Crystal & Space group & Theory & Computed Eg (direct) [eV] \\
\hline
K2PdF3Cl & No. 38 & HSE06 hybrid DFT & 3.397 \\